With RPBE//rev-vdW-DF2, we obtain for the reaction Ti(CH3CH(CH2)CH3)(N(CH3)2)2Cl* + H* → Ti(N(CH3)2)2Cl* + CH3CH(CH3)CH3* on Al-terminated Al3Ti(110) (remark: this method puts whole depositions too far uphill) a ΔEr (each adsorbed species calculated separately) of -1.76 eV.
Calculations on the reaction Ti(CH3CH(CH3)O)N* + H* → TiN* + CH3CH(CH3)OH* on N/Ti-terminated TiN(100) with r²SCAN+rVV10//rev-vdW-DF2 (remark: this method puts whole depositions too far uphill) yield a ΔEr (each adsorbed species calculated separately) of 1.77 eV.
Calculations on the reaction N-H* + HfCp(NMe2)3 → N-Hf(C5H5)(NMe2)2* + HNMe2 (HfCp(NMe2)3 = (cyclopentadienyl)tris(dimethylamido)hafnium) at a full inhibitor layer of butylamine (bound by BuNH2 → C4H11N*; 1.7 per nm²) on amorphous Si3N4 with 4.3 NH2 and 4.3 NH per nm² (1.16 nm² cell) with rev-vdW-DF2//r²SCAN+rVV10 (remark: not checked against measurements; its edge-sharing tetrahedra may be unusually reactive; one patch of a glass that a learned potential made; the separated products may be too high; the slab has a lower form) yield a reaction energy between isolated reactants and isolated products of -0.47 eV.
With HSE06-D3(BJ)//r²SCAN+rVV10, we obtain for the etch step (*O)SiF3 + ClF3(g) → *OClF2 + SiF4(g) (ClF3 breaking the last Si-O back bond; once the site has reacted with 1 HF) on a-SiO₂ with a surface fluorine concentration of 4.1 at./nm² (at the Si that starts bonded to F at 1.56, F at 1.57, F at 1.57 and O at 1.61 Å, whose 1.61 Å bond breaks, 1.45 nm² cell) (remark: not checked against measurements; one patch of a glass that a learned potential made; one site of one small amorphous model; other bonds change too; the surface is metastable, as it has a lower form) a ΔE_rxn with reactants and products at infinite separation of 0.09 eV and a reaction energy from separated reactants to adsorbed products of -0.26 eV.
With optB88-vdW//r²SCAN+rVV10, we obtain for the reaction O-[C4H12NSi]* + Hf(MeCp)2Me2 → O-Hf(MeCp)2Me* + [C4H12NSi]Me (Hf(MeCp)2Me2 = dimethylbis(methylcyclopentadienyl)hafnium) at a full inhibitor layer of bis(dimethylamino)dimethylsilane (bound by SiMe2(NMe2)2 + H* → SiC4H12N* + C2H7N; 1.7 per nm²), less one molecule per cell, on amorphous HfO2 with 6.7 OH per nm² (1.19 nm² cell) (remark: not checked against measurements; one patch of a glass that a learned potential made; other bonds change too) a final-state energy with products adsorbed, relative to reactants at infinite separation of -1.67 eV and a reaction energy between isolated reactants and isolated products of -0.24 eV.
Calculations on the reaction CH3C(CH2)OH* → CH3C(CH)OH* + H* on Mo(110) with optB88-vdW//rev-vdW-DF2 (remark: not checked against measurements) yield a ΔEr (each adsorbed species calculated separately) of -0.55 eV.
Calculations on the reaction RuCp2* → Ru(cyclo[CCHCHCHCH])(Cp)* + H* on Ru(10-11) with r²SCAN+rVV10//rev-vdW-DF2 (remark: this method puts whole depositions too far uphill) yield a ΔEr (each adsorbed species calculated separately) of -3.18 eV.
With rev-vdW-DF2//r²SCAN+rVV10, we obtain for the reaction Cl* + H* → HCl(g) (recombinative desorption) at the two atoms of one dimer (Si-Cl and Si-H) on H-passivated Si(001)-2×1, except at the reaction site, with a single subsurface Ga atom just below that site (2.36 nm² cell) (remark: not checked against measurements) an energy of reaction to the separated products of 2.26 eV, a ΔE_rxn (adsorbed products, before desorption) of 2.07 eV and an E_des of the gaseous product of 0.19 eV.
With optB88-vdW//r²SCAN+rVV10, we obtain for the reaction Zr(NMe2)4 → Zr(NMe2)3* + NMe2* (Zr(NMe2)4 = tetrakis(dimethylamido)zirconium) at a full inhibitor layer of butanethiol (bound by BuSH → C4H9S* + ½ H2; 6.1 per nm²), less one molecule per cell, on clean Cu(111) (1.48 nm² cell) (remark: not checked against measurements; a product has no bond to the surface, and might desorb; a surface atom is drawn up, over an unknown barrier) a final-state energy with products adsorbed, relative to reactants at infinite separation of 1.63 eV.
With optB88-vdW//rev-vdW-DF2, we obtain for the elementary step SiI₂* + * → SiI* + I* on NbSi₂(101̄2) with Si termination (remark: not checked against measurements; the surface itself rearranges; a pose with a barely broken bond is lower) a ΔEr (each adsorbed species calculated separately) of -0.92 eV.
With optB88-vdW//r²SCAN+rVV10, we obtain for the reaction [C4H9O3P]H* + HfCl4 → [C4H9O3P]HfCl3* + HCl at a full inhibitor layer of butylphosphonic acid (bound by BuPO3H2 + OH* → PC4H10O3* + H2O; 5.4 per nm²), less one molecule per cell, on amorphous Al2O3 with 7.2 OH per nm² (1.11 nm² cell) (remark: not checked against measurements; a chelated product may be lower; one patch of a glass that a learned potential made; the reference layer relaxed to a lower form; the slab has a lower form) a final-state energy with products adsorbed, relative to reactants at infinite separation of -0.44 eV and a reaction energy between isolated reactants and isolated products of -0.32 eV.
Calculations on the elementary step CH₂OH* + * → HCHO* + H* on Mo₅Si₃(110) with Si termination with rev-vdW-DF2 (remark: not checked against measurements) yield a ΔEr (each adsorbed species calculated separately) of -0.99 eV.